Computed values

MoS$_2$ (F$\bar{4}$3m) / GGA-PBE / mass density 4.80 g/cm³ / formation energy ΔE$_{cp}$ relative to the most competing phases 265 meV/atom / cohesive energy 4.77 eV per atom / electronic DOS g(E$_F$) 0.70 per eV per atom; vs observed: MoS2 (P63/mmc): cohesive energy 5.18 eV per atom; MoS2 (molybdenite, P63/mmc): density 4.9982 g/cm³ (299 K, X-ray diffraction)
CuSn$_2$P$_2$ (R$\bar{3}$m) / GGA-PBE / mass density 5.90 g/cm³ / formation energy ΔE$_{cp}$ relative to the most competing phases 164 meV/atom / cohesive energy 3.29 eV per atom / electronic DOS g(E$_F$) 0.39 per eV per atom
Zr$_3$O$_5$(SeO$_4$) (P$\bar{3}$) / r2SCAN+rVV10 / mass density 4.45 g/cm³ / formation energy ΔE$_{cp}$ relative to the most competing phases 48 meV/atom / cohesive energy 6.34 eV per atom
Zr$_5$Ir$_6$Ge$_6$ (Im$\bar{3}$m) / GGA-PBE / mass density 11.65 g/cm³ / formation energy ΔE$_{cp}$ relative to the most competing phases 120 meV/atom / cohesive energy 6.44 eV per atom / electronic DOS g(E$_F$) 0.49 per eV per atom